Calculated properties

amorphous In-Ga mixed oxide with a molar In-to-Ga ratio of 1:5, Ga atom (bonded to 4 O at 1.83 to 1.89 Å), quenched sample no. 5, free of defects / DFT-r2SCAN (remark: such values missed their lab check; a learned potential made the glass; the sign means little, as η is near 1) / quadrupole coupling C_Q of ⁷¹Ga 9.0 MHz / field-gradient asymmetry η 0.95
amorphous InGaZnO_x (In/Ga/Zn molar ratio 1/4/1), Ga atom (bonded to 4 O; 3.79 Å from the defect) at an O vacancy (charge +2; the missing O was bonded to 3 Ga; nearest metals Ga at 2.4 Å, Ga at 2.8 Å, Ga at 2.9 Å, Ga at 3.2 Å and Ga at 3.3 Å) / LAK on r2SCAN geometries (remark: such values missed their lab check; a learned potential made the glass; includes a lasting rearrangement of the glass) / quadrupole coupling C_Q of ⁷¹Ga 14.6 MHz
amorphous Ga-Zn mixed oxide with a molar Ga-to-Zn ratio of 5:1, Ga atom (bonded to 4 O at 1.83 to 1.85 Å) (the lower in coupling of 2 such), quenched sample no. 6, free of defects / DFT-r2SCAN (remark: such values missed their lab check; a learned potential made the glass; the sign means little, as η is near 1) / quadrupole coupling C_Q of ⁷¹Ga -12.8 MHz / field-gradient asymmetry η 1
amorphous Ga-Zn mixed oxide with a molar Ga-to-Zn ratio of 2:1, Ga atom (bonded to 4 O at 1.83 to 1.85 Å), quenched sample no. 8, free of defects / DFT-r2SCAN (remark: such values missed their lab check; a learned potential made the glass) / quadrupole coupling C_Q of ⁷¹Ga 10.4 MHz / field-gradient asymmetry η 0.68
Ga2O3 (amorphous), Ga atom (bonded to 4 O; to 5 O without the defect; 2.23 Å from the defect) at an O vacancy (charge +2; the missing O was bonded to 3 Ga; nearest metals Ga at 2.1 Å, Ga at 2.1 Å, Ga at 2.2 Å, Ga at 3.1 Å and Ga at 3.1 Å) / DFT-r2SCAN (remark: such values missed their lab check; a learned potential made the glass) / quadrupole coupling C_Q of ⁷¹Ga 18.6 MHz / field-gradient asymmetry η 0.75
amorphous InGaZnO_x (In/Ga/Zn molar ratio 1/3/2), Ga atom (bonded to 4 O; 3.31 Å from the defect) at an O vacancy holding one H (charge -1; as H on metal; the missing O was bonded to 2 Ga and 2 Zn; nearest metals Ga at 1.8 Å, Zn at 2.2 Å, Ga at 2.4 Å, Zn at 3.3 Å and Ga at 3.6 Å) / DFT-r2SCAN (remark: such values missed their lab check; a learned potential made the glass; metals trap two of the electrons, and in HSE06 such forms are almost never as stable as charge +1) / quadrupole coupling C_Q of ⁷¹Ga -19.7 MHz / field-gradient asymmetry η 0.87
amorphous In-Ga oxide (In:Ga = 1:2), Ga atom (bonded to 5 O at 1.82 to 2.25 Å), defect-free, quenched sample 8 / HSE06 on r2SCAN geometries (remark: such values missed their lab check; a learned potential made the glass) / quadrupole coupling C_Q of ⁷¹Ga 23.6 MHz
amorphous Ga-Zn mixed oxide with a molar Ga-to-Zn ratio of 1:2, Ga atom (neighbours O at 1.85, 1.86 and 1.93 Å; H at 1.57 Å; nearest metal Zn at 3.02 Å; 1.57 Å from the defect) at an O vacancy holding two H (charge 0; as two H on metals; the missing O was bonded to 1 Ga and 3 Zn; nearest metals Ga at 1.7 Å, Zn at 2.2 Å, Zn at 2.4 Å, Zn at 2.5 Å and Zn at 3.3 Å) / HSE06 on r2SCAN geometries (remark: such values missed their lab check; a learned potential made the glass; includes a lasting rearrangement of the glass) / quadrupole coupling C_Q of ⁷¹Ga 20.1 MHz / field-gradient asymmetry η 0.81
amorphous Ga-Zn mixed oxide with a molar Ga-to-Zn ratio of 1:1, Ga atom (bonded to 4 O; 3.78 Å from the defect) at interstitial H (charge +1; as a hydroxyl; nearest metals Ga at 2.4 Å, Ga at 2.4 Å, Zn at 2.5 Å, Zn at 2.6 Å and Zn at 2.9 Å) / LAK on r2SCAN geometries (remark: such values missed their lab check; a learned potential made the glass) / quadrupole coupling C_Q of ⁷¹Ga 11.8 MHz
amorphous In-Ga mixed oxide with a molar In-to-Ga ratio of 2:1, Ga atom (bonded to 4 O; 3.78 Å from the defect) at an O vacancy with one H 2.6 Å away (charge -1; as H on metal; the missing O was bonded to 3 In and 1 Ga; the metals nearest to the vacant site are In at 1.7 Å, Ga at 2.2 Å, In at 2.2 Å, Ga at 2.5 Å and Ga at 3.5 Å) / DFT-r2SCAN (remark: such values missed their lab check; a learned potential made the glass; metals trap two of the electrons, and in HSE06 such forms are almost never as stable as charge +1) / quadrupole coupling C_Q of ⁷¹Ga 17.5 MHz / field-gradient asymmetry η 0.55
amorphous InGaZnO_x (In/Ga/Zn molar ratio 2/3/1), Ga atom (bonded to 4 O; 2.27 Å from the defect) at an O vacancy (charge +2; the missing O was bonded to 2 Ga and 1 Zn; nearest metals Ga at 1.7 Å, Ga at 2.3 Å, Zn at 2.5 Å, Ga at 3.4 Å and Zn at 3.7 Å) / DFT-r2SCAN (remark: such values missed their lab check; a learned potential made the glass; includes a lasting rearrangement of the glass) / quadrupole coupling C_Q of ⁷¹Ga -22.0 MHz / field-gradient asymmetry η 0.65
amorphous InGaZnO_x (In/Ga/Zn molar ratio 1/2/1), Ga atom (bonded to 4 O at 1.81 to 1.88 Å) (the 3rd highest in coupling of 3 such), quenched sample no. 6, free of defects / HSE06 on r2SCAN geometries (remark: such values missed their lab check; a learned potential made the glass; the sign means little, as η is near 1) / quadrupole coupling C_Q of ⁷¹Ga -17.3 MHz
amorphous In-Ga-Zn oxide (In:Ga:Zn = 1:1:2), Ga atom (bonded to 4 O; 3.60 Å from the defect) at interstitial H (charge -1; as H on metal; nearest metals Zn at 1.6 Å, Ga at 1.8 Å, Zn at 2.9 Å, Ga at 3.0 Å and Ga at 3.3 Å) / HSE06 on r2SCAN geometries (remark: such values missed their lab check; a learned potential made the glass; usually not the lowest form at this charge; includes a lasting rearrangement of the glass) / quadrupole coupling C_Q of ⁷¹Ga -11.9 MHz
amorphous In-Ga mixed oxide with a molar In-to-Ga ratio of 1:1, Ga atom (with a share of the trapped electrons; neighbours O at 1.91, 1.92 and 1.94 Å; nearest metal In at 2.69 Å; 1.72 Å from the defect) at an O vacancy holding one H (charge -1; as H on metal; the missing O was bonded to 3 In and 1 Ga; nearest metals In at 1.6 Å, Ga at 1.7 Å, In at 2.4 Å, In at 2.4 Å and Ga at 3.6 Å) / LAK on r2SCAN geometries (remark: such values missed their lab check; a learned potential made the glass; metals trap two of the electrons, and in HSE06 such forms are almost never as stable as charge +1) / quadrupole coupling C_Q of ⁷¹Ga -16.9 MHz / field-gradient asymmetry η 0.74
amorphous InGaZnO4 quenched at 3 K/ps, Ga atom (bonded to 4 O; 3.78 Å from the defect) at interstitial H (charge -1; as H on metal; nearest metals Zn at 1.6 Å, Ga at 1.7 Å, Zn at 3.0 Å, Ga at 3.2 Å and In at 3.3 Å) / DFT-r2SCAN (remark: such values missed their lab check; a learned potential made the glass; usually not the lowest form at this charge) / quadrupole coupling C_Q of ⁷¹Ga -12.8 MHz / field-gradient asymmetry η 0.68